Computed values

Pt2PbSn (space group P-6m2) was studied in DFT (r2SCAN), where its formation energy equals -0.44 eV per atom.

Mg14Ge17N32 (space group P1) was studied in DFT (r2SCAN), where its formation energy equals -0.63 eV per atom.

Within r²SCAN+rVV10, VBO4 (space group I-4) is found to have a formation energy of -2.50 eV per atom.

RbPb2I4Br (space group P21/c) was studied in vdW-DF3-opt2, where its formation energy equals -0.92 eV per atom.

dhcp lanthanum metal (space group P63/mmc) was studied in r²SCAN+rVV10, where its formation energy equals 0.00 eV per atom.

Within r²SCAN+U, CaFeO4 (space group I41/amd) is found to have a formation energy of -1.64 eV per atom.

Within DFT (r2SCAN), RhPdAuIn2 (space group Cmmm) is found to have a formation energy of -0.39 eV per atom.

Within vdW-DF3-opt2, ZnMoS4 (space group I-4) is found to have a formation energy of -0.44 eV per atom.